{"compound": "solid Mg2(thd)2(dmamp)2", "system": "molecular crystal, space group P-1, 1 formula unit per primitive cell", "method": "rev-vdW-DF2", "density [g/cm³]": 1.101}
{"compound": "ZrO₂:Ga (Pca2₁, 6.25% cation-site substitution, 1.56% of O sites vacant for charge balance)", "system": "film orientation (001), +2% biaxial strain, Zr₃₀Ga₂O₆₃ simulation cell, one quasi-random structure", "method": "r2SCAN+rVV10", "density [g/cm³]": 5.808, "effective polar phonon frequency [cm-1]": 267}
{"compound": "wurtzite GaN with Lu on 16.7% of the cation sites", "system": "stress-free, one quasi-random Ga40Lu8N48 cell", "method": "r2SCAN+rVV10", "density [g/cm³]": 6.966, "effective polar phonon frequency (perpendicular to c) [cm-1]": 533, "effective polar phonon frequency (along c) [cm-1]": 486}
{"compound": "tetragonal (P42/nmc) Hf0.5Zr0.5O2 with Ce on 12.5% of the cation sites", "system": "clamped to the polar phase's (111) plane at +2% biaxial strain, in its own lowest orientation, one quasi-random Hf14Zr14Ce4O64 cell", "method": "r2SCAN+rVV10", "remark": "the tetragonal cell is distorted, and is tetragonal only on average", "density [g/cm³]": 7.998, "effective polar phonon frequency [cm-1]": 249}
{"compound": "rhodium", "space_group": "No. 225", "system": "random distribution of Al on the Rh sublattice, 5.8 defects per 100 lattice sites", "method": "DFT-PBEsol", "density [g/cm³]": 12.2, "volume change from the perfect crystal with as many sites (uncertain by 0.5 points or more) [%]": 0.1}
{"compound": "wurtzite-type AlN containing Si at 6.25% of cation sites and charge-balancing cation vacancies at 2.08% of cation sites", "system": "film orientation (0001), -2% biaxial strain, Al₄₄Si₃N₄₈ simulation cell, one quasi-random structure", "method": "r2SCAN+rVV10", "density [g/cm³]": 3.364, "effective polar phonon frequency (perpendicular to c) [cm-1]": 700, "effective polar phonon frequency (along c) [cm-1]": 644}
{"compound": "titanium nitride", "space_group": "No. 225", "system": "randomly distributed N vacancies, concentration 6% on the nitrogen sublattice, 2.9 per 100 sites overall", "method": "DFT-PBEsol", "density [g/cm³]": 5.44, "volume change from the perfect crystal with as many sites (uncertain by 0.5 points or more) [%]": -0.1}
{"compound": "P21/c monoclinic phase of Hf₀.₅Zr₀.₅O₂ with N dopants at 3.12% of anion sites and charge-neutralizing O vacancies at 1.56% of sites", "system": "stress-free, Hf₁₆Zr₁₆O₆₁N₂ SQS supercell, one configuration", "method": "r2SCAN+rVV10", "density [g/cm³]": 7.937, "effective polar phonon frequency [cm-1]": 350}
{"compound": "AuAl", "space_group": "No. 11", "system": "randomly distributed Au vacancies, concentration 12% on the gold sublattice, 6.0 per 100 sites overall", "method": "DFT-PBEsol", "remark": "the perfect host distorts too; a cell changed shape, which a film might not allow", "density [g/cm³]": 10.2, "volume change from the perfect crystal with as many sites (uncertain by 0.5 points or more) [%]": -3.6}
{"compound": "cobalt aluminide", "space_group": "No. 221", "system": "randomly distributed Co vacancies, concentration 6% on the cobalt sublattice, 2.8 per 100 sites overall", "method": "DFT-PBEsol", "density [g/cm³]": 6.13, "volume change from the perfect crystal with as many sites (uncertain by 0.5 points or more) [%]": -0.3}
{"compound": "solid Hf(C5Me5)(C6H13N2)(Me)2 (C6H13N2 has SMILES CCN=C(C)[N-]CC)", "system": "molecular crystal, P212121, Z = 4 (primitive cell)", "method": "rev-vdW-DF2", "density [g/cm³]": 1.593, "shortest lattice constant [Å]": 8.016, "middle lattice constant [Å]": 15.214, "longest lattice constant [Å]": 15.629}
{"compound": "monoclinic (P21/c) ZrO2 with Ce on 6.25% of the cation sites", "system": "clamped to the polar phase's (001) plane at 0% biaxial strain, in its own lowest orientation, one quasi-random Zr30Ce2O64 cell", "method": "r2SCAN+rVV10", "density [g/cm³]": 5.949, "effective polar phonon frequency [cm-1]": 341}
{"compound": "Gd(C₅H₅)₃ in the solid state", "system": "molecules joined by long bonds, space group P21/c, 8 formula units per primitive cell, hypothetical packing copied from the Ho analogue", "method": "rev-vdW-DF2", "density [g/cm³]": 2.062, "lattice constant along the unique axis [Å]": 14.147}
{"compound": "TiSi2", "space_group": "Fddd", "system": "randomly placed C atoms on Si sites, 11.9 per 100 lattice sites, or 18% of the Si sites", "method": "DFT-PBEsol", "remark": "the lattice partly rebuilt itself on relaxing", "density [g/cm³]": 4.11, "volume change from the perfect crystal with as many sites (uncertain by 0.5 points or more) [%]": -3.9}
{"compound": "Hf₀.₅Zr₀.₅O₂:Er (Pca2₁, 6.25% cation-site substitution, 1.56% of O sites vacant for charge balance)", "system": "stress-free, Hf₁₅Zr₁₅Er₂O₆₃ SQS supercell, one configuration", "method": "r2SCAN+rVV10", "density [g/cm³]": 8.265, "effective polar phonon frequency [cm-1]": 304}
{"compound": "Al₃Lu", "space_group": "No. 221", "system": "chemical (antisite) disorder, degree of long-range order η = 0.00, 1 for perfect order, 0 for a random alloy", "method": "DFT-PBEsol", "remark": "the lattice partly rebuilt itself on relaxing; a cell changed shape, which a film might not allow", "density [g/cm³]": 5.49, "volume change from the perfect crystal with as many sites (uncertain by 0.5 points or more) [%]": 7.0}
{"compound": "wurtzite ZnO", "system": "stress-free", "method": "r2SCAN+rVV10", "density [g/cm³]": 5.772, "effective polar phonon frequency (perpendicular to c) [cm-1]": 405, "effective polar phonon frequency (along c) [cm-1]": 384}
{"compound": "P42/nmc tetragonal HfO₂, Ca on 6.25% of cation sites, compensating O vacancies on 3.12% of O sites", "system": "+2% biaxial strain relative to the polar phase's (111) plane, lowest-energy orientation for this phase, one Hf₃₀Ca₂O₆₂ SQS cell", "method": "r2SCAN+rVV10", "remark": "the tetragonal cell is distorted, and is tetragonal only on average", "density [g/cm³]": 9.909, "effective polar phonon frequency [cm-1]": 205}
{"compound": "Lu-substituted wurtzite Al₀.₇₅Sc₀.₂₅N (8.33% cation-site substitution)", "system": "stress-free, Al₃₂Sc₁₂Lu₄N₄₈ SQS supercell, one configuration", "method": "r2SCAN+rVV10", "density [g/cm³]": 4.119, "effective polar phonon frequency (perpendicular to c) [cm-1]": 605, "effective polar phonon frequency (along c) [cm-1]": 485}
{"compound": "tetragonal (P42/nmc) Hf0.5Zr0.5O2 with Ti on 6.25% of the cation sites", "system": "clamped to the polar phase's (001) plane at -2% biaxial strain, in its own lowest orientation, one quasi-random Hf15Zr15Ti2O64 cell", "method": "r2SCAN+rVV10", "density [g/cm³]": 8.313, "effective polar phonon frequency [cm-1]": 215}
{"compound": "t-HfO₂ (P42/nmc)", "system": "lattice-matched to the polar phase's (111) plane under -1% biaxial strain, in its own preferred orientation by energy", "method": "r2SCAN+rVV10", "density [g/cm³]": 10.659, "effective polar phonon frequency [cm-1]": 104}
{"compound": "titanium", "space_group": "No. 194", "system": "randomly located oxygen interstitial defects (O_i), 12.0 defects per 100 lattice sites", "method": "DFT-PBEsol", "density [g/cm³]": 4.82, "volume change from the perfect crystal with as many sites (uncertain by 0.5 points or more) [%]": 2.5}
{"compound": "Al3Sc", "space_group": "Pm-3m", "system": "antisite disorder, long-range order parameter 0.90, where 1 is ordered and 0 random", "method": "DFT-PBEsol", "density [g/cm³]": 3.06, "volume change from the perfect crystal with as many sites (uncertain by 0.5 points or more) [%]": 0.9}
{"compound": "wurtzite ZnO with Mg on 33.3% of the cation sites", "system": "(0001) film at -3% biaxial strain, one quasi-random Zn32Mg16O48 cell", "method": "r2SCAN+rVV10", "density [g/cm³]": 4.948, "effective polar phonon frequency (perpendicular to c) [cm-1]": 459, "effective polar phonon frequency (along c) [cm-1]": 453}
{"compound": "La-substituted wurtzite Al₀.₆₇Sc₀.₃₃N (8.33% cation-site substitution)", "system": "film orientation (0001), +2% biaxial strain, Al₂₈Sc₁₆La₄N₄₈ simulation cell, one quasi-random structure", "method": "r2SCAN+rVV10", "density [g/cm³]": 3.763, "effective polar phonon frequency (perpendicular to c) [cm-1]": 525, "effective polar phonon frequency (along c) [cm-1]": 412}
{"compound": "Hf₀.₅Zr₀.₅O₂:Ga (Pca2₁, 12.5% cation-site substitution, 3.12% of O sites vacant for charge balance)", "system": "film orientation (001), -2% biaxial strain, Hf₁₄Zr₁₄Ga₄O₆₂ simulation cell, one quasi-random structure", "method": "r2SCAN+rVV10", "density [g/cm³]": 8.083, "effective polar phonon frequency [cm-1]": 303}
{"compound": "Cu₈₀P₂₀ in amorphous form", "system": "quenched from the melt", "method": "DFT-PBEsol", "remark": "a learned potential made the glass", "density [g/cm³]": 7.76}
{"compound": "wurtzite AlN with In on 4.17% of the cation sites and La on 4.17% of the cation sites", "system": "stress-free, one quasi-random Al44In2La2N48 cell", "method": "r2SCAN+rVV10", "density [g/cm³]": 3.748, "effective polar phonon frequency (perpendicular to c) [cm-1]": 622, "effective polar phonon frequency (along c) [cm-1]": 568}
{"compound": "tetragonal (P42/nmc) Hf0.5Zr0.5O2 with Mn on 3.12% of the cation sites and compensating vacancies on 1.56% of the O sites", "system": "stress-free, one quasi-random Zr16Hf15MnO63 cell", "method": "r2SCAN+rVV10", "density [g/cm³]": 8.120, "effective polar phonon frequency [cm-1]": 176}
{"compound": "tetragonal (P42/nmc) ZrO₂ co-doped with La on 12.5% and Ge on 6.25% of the cation sites, with compensating vacancies on 3.12% of the O sites", "system": "stress-free, Zr₂₆La₄Ge₂O₆₂ SQS supercell, one configuration", "method": "r2SCAN+rVV10", "remark": "the tetragonal cell is distorted, and is tetragonal only on average", "density [g/cm³]": 6.082, "effective polar phonon frequency [cm-1]": 247}
{"compound": "P42/nmc tetragonal HfO₂, Er on 6.25% of cation sites, compensating O vacancies on 1.56% of O sites", "system": "stress-free, Hf₃₀Er₂O₆₃ SQS supercell, one configuration", "method": "r2SCAN+rVV10", "density [g/cm³]": 10.512, "effective polar phonon frequency [cm-1]": 171}
{"compound": "monoclinic (P21/c) ZrO2 with Nd on 12.5% of the cation sites and compensating vacancies on 3.12% of the O sites", "system": "stress-free, one quasi-random Zr28Nd4O62 cell", "method": "r2SCAN+rVV10", "density [g/cm³]": 5.920, "effective polar phonon frequency [cm-1]": 328}